Formula; Space group; Case; Theory; Remark; Result
HfO2; Pca2_1; N_O-Mg_Hf pair, charge +3, at a 3-fold site of O, C1 symmetry, local vibrational mode: the highest of 3; DFT-r2SCAN; its lab check passed, but had no case like this; "harmonic vibrational wavenumber 1293 1/cm; harmonic vibrational frequency with the defect's ¹⁴N replaced by ¹⁵N 1269 1/cm"
dissociation of adsorbed Ni(CH2CHCH2)2 into adsorbed Ni(CH2CHCH2)(CH2CHCH) and H on Al/Ni-terminated NiAl(110) with 12.8 preadsorbed Al atoms per nm²; -; 0.94 nm² of surface per periodic cell; optB88-vdW//rev-vdW-DF2; "the same calculation in rev-vdW-DF2 missed its lab check on clean surfaces' barriers; the surface itself rearranges; it binds differently on the clean surface"; TS energy shift, covered minus clean surface, gas-referenced -0.86 eV
amorphous InGaZnO_x (In/Ga/Zn molar ratio 3/2/1); -; "O atom (neighbours Ga at 1.81 Å (which has 4 O), In at 2.07 Å (5 O), In at 2.13 Å (6 O); 3.73 Å from the defect) at an O vacancy (charge 0; the missing O was bonded to 2 In, 1 Ga and 1 Zn; nearest metals Ga at 1.5 Å, In at 2.1 Å, In at 2.6 Å, Zn at 2.9 Å and Zn at 3.0 Å), broadened by 1 eV, energy scale aligned to the experimental peak of ZnO"; r2SCAN with a full core hole; "not checked against measurements; a learned potential made the glass"; "absolute height of the 1st of 2 peaks in the oxygen K-edge absorption spectrum 0.80 Mb; X-ray absorption cross-section σ at the 2nd of 2 O K-edge peaks 0.71 Mb"
RhAl; Pm-3m; vacancy-assisted Sn migration, initial configuration Sn on Rh site plus V(Rh), ground-state pair has Sn shifted to the Al site; optB86b-vdW on r2SCAN geometries; "not checked against measurements; may not be converged with the cell's size; the host rearranges differently round the pair and the lone vacancy"; solute–vacancy binding enthalpy at 0 K (positive when the pair is bound) 0.44 eV
clean Au(111) surface; -; "N atom (in C2H6N; bonded to 2 C, and to 2 Au of the surface) of the adsorbed product of the step SiMe3(NMe2) → SiMe3* + NMe2*, at a coverage of 0.86/nm²"; r2SCAN ΔSCF on r2SCAN+rVV10 geometries; "its lab check passed, but had no case like this; the real surface's full reconstruction is left out; the product may have lower forms"; N 1s BE (vs. EF, one-point calibration to experiment) 397.34 eV
polar Pca2₁ phase of ZrO2 with 12.5 cat.% Al and compensating vacancies on 3.12% of O sites; -; 0% biaxial strain relative to the polar phase's (001) plane, lowest-energy orientation for this phase, one Zr28Al4O62 SQS cell; HSE06 on r2SCAN+rVV10 geometries; "not checked against measurements; the best-oriented polar phase is strongly distorted"; theoretical bandgap (counting any defect levels) 5.37 eV
RhSi; Pnma; Co_Rh center; RPBE on r2SCAN geometries; not checked against measurements; dissolution energy of Co with elemental bulk Co and Rh as reference states 0.83 eV
amorphous InGaZnO_x (In/Ga/Zn molar ratio 2/1/3); -; "Zn atom (bonded to 4 O; to 5 O without the defect; 3.30 Å from the defect) at an O vacancy (charge 0; the missing O was bonded to 1 In and 2 Zn; nearest metals Zn at 1.2 Å, In at 1.8 Å, Zn at 2.5 Å, Zn at 3.3 Å and Zn at 3.3 Å)"; HSE06 on r2SCAN geometries; "such values missed their lab check; a learned potential made the glass"; ⁶⁷Zn NQCC (C_Q) 14.9 MHz
HfZrO4; Pc; Y_Zr-N_O pair, polar o-phase, alternating Hf/Zr (001) layers, q = +3, 3-coordinate O site, defect point group C1; HSE06 at r2SCAN's lattice; -; ⟨d(N–O)⟩ over 2 O neighbors of the defect N 1.330 Å
amorphous InGaZnO4; -; reaction In-O + NH3 → In-NH2 + H-O of one molecule with one In-O bond, at one 2.12 Å bond picked for a low transition state, with the attacked In bonded to 6 O, and the leaving O to 1 Zn and 2 In at angles of 116° and 138° to the bond; PBE0-D3(BJ) on r2SCAN+rVV10 geometries; "not checked against measurements; a learned potential made the glass; other bonds change too; the search is unsure in glasses with a metal"; energy of the molecular precursor state relative to the gas-phase molecule plus the empty glass 0.27 eV
wurtzite AlN with 16.7% Zn and 16.7% Si on the cation sublattice; -; (0001) film, εxx = εyy = -3%, single SQS cell (Al32Zn8Si8N48), lowest unconstrained switching pathway found, 48 f.u. switched; DFT-r2SCAN; not checked against measurements; energy barrier for polarization reversal 93.9 meV per formula unit
amorphous Ga-Zn oxide (Ga:Zn = 5:1); -; Ga atom (bonded to 4 O at 1.83 to 1.94 Å), defect-free, quenched sample 7; LAK on r2SCAN geometries; "such values missed their lab check; a learned potential made the glass"; ⁷¹Ga C_Q -16.6 MHz